We ran HSE06 on r²SCAN geometries on fluorine-doped SnO₂ (space group P42/mnm) with 3.12% of the oxygen substituted (1.7×10²¹ dopant atoms/cm³) (periodic array of neutral dopants, at the undoped r2SCAN lattice, no spin-orbit coupling) (remark: not checked against measurements) and found that its band velocity at the Fermi surface normalized to the undoped band's (corrected for the dopant array's band folding) is 1.02, its spectral weight of the unfolded band at the Fermi surface is 98 %, its F character of the band at the Fermi surface is 1.0 % and its projected weight of the undoped band on the atom to be replaced, at the Fermi surface is 1.5 %.
When 4H-SiC (P63mc) at a substitutional Ge doping level of 3.8×10²⁰/cm³ (0.781% of C lattice sites) (periodic array of neutral dopants, site beside 4 Si (quasi-cubic), at the undoped r2SCAN lattice, site symmetry 3m, no spin-orbit coupling) is calculated with LAK on r²SCAN geometries (remark: not checked against measurements; another form is close in energy, and other methods may prefer it), the doped-to-undoped conduction band velocity ratio at the filling level for one electron per dopant, corrected for supercell band folding is 0.97, the spectral weight retained by the unfolded CB at the energy that one electron per dopant would fill it to is 93 %, the relative Ge weight in conduction-band states at the one-electron-per-dopant filling level is 0.6 % and the projected weight of the undoped conduction band on the atom to be replaced, at the level one electron per dopant would reach is 0.4 %.
We ran LAK on r²SCAN geometries on c-Ge (Fd-3m) at a substitutional In doping level of 3.4×10²⁰ cm⁻³ (atomic fraction 0.781%) (periodic array of neutral dopants, at the undoped r2SCAN lattice, no spin-orbit coupling, conduction band edge taken at L) (remark: not checked against measurements) and found that its band velocity at the Fermi surface normalized to the undoped band's (corrected for the dopant array's band folding) is 0.97, its spectral weight of the unfolded band at the Fermi surface is 88 %, its In character of the band at the Fermi surface is 3.6 % and its projected weight of the undoped band on the atom to be replaced, at the Fermi surface is 0.8 %.
When molybdenum-doped SnO₂ (space group P42/mnm) with 4.17% of the tin substituted (1.1×10²¹ dopant atoms/cm³) (periodic array of neutral dopants, at the undoped r2SCAN lattice, no spin-orbit coupling) is calculated with r2SCAN (remark: not checked against measurements; dopant states pin the Fermi level, so the carrier count is an estimate), the doped-to-undoped conduction band velocity ratio at the filling level for one electron per dopant, corrected for supercell band folding is 0.94, the spectral weight retained by the unfolded CB at the energy that one electron per dopant would fill it to is 96 %, the relative Mo weight in conduction-band states at the one-electron-per-dopant filling level is 0.6 % and the projected weight of the undoped conduction band on the atom to be replaced, at the level one electron per dopant would reach is 2.2 %.
We ran TASK on r²SCAN geometries on GaN (P63mc) with Mg on 2.78% of the Ga sites (1.2×10²¹ cm⁻³) (periodic array of neutral dopants, at the undoped r2SCAN lattice, no spin-orbit coupling) (remark: not checked against measurements) and found that its band velocity at the Fermi surface normalized to the undoped band's (corrected for the dopant array's band folding) is 0.90, its spectral weight of the unfolded band at the Fermi surface is 82 %, its Mg character of the band at the Fermi surface is 0.8 % and its projected weight of the undoped band on the atom to be replaced, at the Fermi surface is 0.6 %.
When GaAs (F-43m) with 6.25% of the Ga atoms replaced by Cd (1.4×10²¹ cm⁻³) (periodic array of neutral dopants, at the undoped r2SCAN lattice, no spin-orbit coupling) is calculated with r2SCAN (remark: not checked against measurements), the band velocity at the Fermi surface normalized to the undoped band's (corrected for the dopant array's band folding) is 0.96, the spectral weight of the unfolded band at the Fermi surface is 76 %, the Cd character of the band at the Fermi surface is 5.9 % and the projected weight of the undoped band on the atom to be replaced, at the Fermi surface is 1.8 %.
When SiC (polytype 3C, space group F-43m, dopant As, C-site dopant occupancy 3.7%, concentration 1.8×10²¹ cm⁻³) (periodic array of neutral dopants, at the undoped r2SCAN lattice, no spin-orbit coupling) is calculated with TASK on r²SCAN geometries (remark: not checked against measurements), the band velocity at the Fermi surface normalized to the undoped band's (corrected for the dopant array's band folding) is 1, the spectral weight of the unfolded band at the Fermi surface is 91 %, the As character of the band at the Fermi surface is 3.1 % and the projected weight of the undoped band on the atom to be replaced, at the Fermi surface is 1.1 %.
When heavily In-doped Si₃Ge (P-4m2) with 6.25% substitution on the Ge sublattice (7.5×10²⁰ cm⁻³) (ordered alloy, periodic array of neutral dopants, at the undoped r2SCAN lattice, no spin-orbit coupling) is calculated with r2SCAN (remark: not checked against measurements), the band velocity at the Fermi surface normalized to the undoped band's (corrected for the dopant array's band folding) is 0.97, the spectral weight of the unfolded band at the Fermi surface is 80 %, the In character of the band at the Fermi surface is 8.1 % and the projected weight of the undoped band on the atom to be replaced, at the Fermi surface is 2.1 %.
When InAs (F-43m) with Sn on 6.25% of the In sites (1.1×10²¹ cm⁻³) (periodic array of neutral dopants, at the undoped r2SCAN+rVV10 lattice, no spin-orbit coupling) is calculated with LAK on r²SCAN geometries (remark: not checked against measurements; the mass is rough, as the band is strongly mixed), the band velocity at the Fermi surface normalized to the undoped band's (corrected for the dopant array's band folding) is 0.97.
When crystalline germanium (Fd-3m) doped to 1.4×10²¹ cm⁻³ with substitutional phosphorus (3.12 atomic percent) (periodic array of neutral dopants, at the undoped r2SCAN lattice, no spin-orbit coupling, conduction band edge taken at L) is calculated with TASK on r²SCAN geometries (remark: not checked against measurements), the band velocity at the Fermi surface normalized to the undoped band's (corrected for the dopant array's band folding) is 0.98, the spectral weight of the unfolded band at the Fermi surface is 85 %, the P character of the band at the Fermi surface is 8.9 % and the projected weight of the undoped band on the atom to be replaced, at the Fermi surface is 3.1 %.
When InGaZnO₄ (space group R3m) doped with 1.4×10²¹ cm⁻³ Ti on 11.1% of the Ga sites (crystal with Ga and Zn in separate layers, periodic array of neutral dopants, at the undoped r2SCAN lattice, no spin-orbit coupling) is calculated with HSE06 on r²SCAN geometries (remark: not checked against measurements), the band velocity at the Fermi surface normalized to the undoped band's (corrected for the dopant array's band folding) is 0.92, the spectral weight of the unfolded band at the Fermi surface is 88 %, the Ti character of the band at the Fermi surface is 7.5 % and the projected weight of the undoped band on the atom to be replaced, at the Fermi surface is 1.8 %.
When GaAs (F-43m) with 6.25% of the Ga atoms replaced by Mg (1.4×10²¹ cm⁻³) (periodic array of neutral dopants, at the undoped r2SCAN lattice, no spin-orbit coupling) is calculated with TASK on r²SCAN geometries (remark: not checked against measurements), the band velocity at the Fermi surface normalized to the undoped band's (corrected for the dopant array's band folding) is 0.91, the spectral weight of the unfolded band at the Fermi surface is 88 %, the Mg character of the band at the Fermi surface is 1.0 % and the projected weight of the undoped band on the atom to be replaced, at the Fermi surface is 1.7 %.
When c-Ge (Fd-3m) at a substitutional C doping level of 8.1×10²⁰ cm⁻³ (atomic fraction 1.85%) (periodic array of neutral dopants, at the undoped r2SCAN lattice, no spin-orbit coupling, conduction band edge taken at L) is calculated with HSE06 on r²SCAN geometries (remark: not checked against measurements; the doped cell is a semimetal), the doped-to-undoped conduction band velocity ratio at the filling level for one electron per dopant, corrected for supercell band folding is 0.92, the spectral weight retained by the unfolded CB at the energy that one electron per dopant would fill it to is 83 %, the relative C weight in conduction-band states at the one-electron-per-dopant filling level is 4.1 % and the projected weight of the undoped conduction band on the atom to be replaced, at the level one electron per dopant would reach is 1.9 %.
When In-substituted beta-Ga₂O₃ (C2/m, Ga-site fraction 1.67%, dopant concentration 6.3×10²⁰ cm⁻³) (periodic array of neutral dopants, site beside 6 O, at the undoped r2SCAN lattice, no spin-orbit coupling) is calculated with TASK on r²SCAN geometries (remark: not checked against measurements), the doped-to-undoped conduction band velocity ratio at the filling level for one electron per dopant, corrected for supercell band folding is 1, the spectral weight retained by the unfolded CB at the energy that one electron per dopant would fill it to is 100 %, the relative In weight in conduction-band states at the one-electron-per-dopant filling level is 1.2 % and the projected weight of the undoped conduction band on the atom to be replaced, at the level one electron per dopant would reach is 0.9 %.
When heavily Hf-doped In₂O₃ (Ia-3) with 3.12% substitution on the In sublattice (9.5×10²⁰ cm⁻³) (periodic array of neutral dopants, site beside 6 O, at the undoped r2SCAN lattice, site symmetry 2, no spin-orbit coupling) is calculated with r2SCAN (remark: not checked against measurements; another form is close in energy, and other methods may prefer it), the band velocity at the Fermi surface normalized to the undoped band's (corrected for the dopant array's band folding) is 0.98, the spectral weight of the unfolded band at the Fermi surface is 98 %, the Hf character of the band at the Fermi surface is 0.5 % and the projected weight of the undoped band on the atom to be replaced, at the Fermi surface is 1.7 %.
We ran r²SCAN on r²SCAN+rVV10 geometries on 2H-WSe2 (P63/mmc) with As on 1.56% of the Se sites (5.0×10²⁰ cm⁻³) (bulk layered crystal, periodic array of neutral dopants, at the undoped r2SCAN+rVV10 lattice, no spin-orbit coupling) (remark: not checked against measurements) and found that its band velocity at the Fermi surface normalized to the undoped band's (corrected for the dopant array's band folding) is 0.94, its spectral weight of the unfolded band at the Fermi surface is 79 %, its As character of the band at the Fermi surface is 3.3 % and its projected weight of the undoped band on the atom to be replaced, at the Fermi surface is 0.4 %.